First-principles data

Compound	System	Method	Result
INT2 for W–O cleavage by H3PO4 in the WO3 cluster model WO2(OH)-OWO2OH in aqueous solution	4 further explicit waters, etchant at 1 mol/L, a path on which the metal first binds the new group; at this point: with the bond whole and a new group other than water on the metal	ωB97M-V/SMD//B3LYP-D4	WBI of the W–O bond to the leaving group 0.91; q_IAO(central W) 2.04 e; partial charge on the leaving oxygen from intrinsic atomic orbital analysis -0.79 e
second reaction intermediate of aqueous-phase cleavage of WO2(OH)-OWO2OH, a WO3 cluster model, at the W-O bond by H2O2 with its O-O bond preserved	3 further explicit waters, etchant at 1 mol/L, a path on which the metal first binds the new group; at this point: with the bond whole and a new group other than water on the metal	ωB97M-V/SMD//B3LYP-D4	WBI of the W–O bond to the leaving group 0.94